DFT results

- α-cristobalite SiO2(101) with 4.9 single silanols per nm², band of the symmetric C-H stretch of CH3 bonded to C (one mode per cell) at the reacting site after the step O-H* + Si(nPr)(OMe)3 → O-Si(nPr)(OMe)2* + MeOH, 1.6 nm² cell: PBEsol (remark: not checked against measurements; the product may have lower forms) infrared intensity (per cell, field normal to the surface) 0.0 km/mol
- 2×1-reconstructed (100) face of silicon with each row consisting of identically oriented OH–Si–Si–H dimers, band of the Si-O stretch of OH bonded to Si (one mode per cell) at the reacting site after the step O-H* + Hf(NEtMe)4 → O-Hf(NEtMe)3* + HNEtMe, 1.2 nm² cell: r2SCAN+rVV10 (remark: not checked against measurements; this method's intensities are noisy on Si and Ge, and weak ones by twofold or more; the product may have lower forms) infrared intensity (per cell, field normal to the surface) 15 km/mol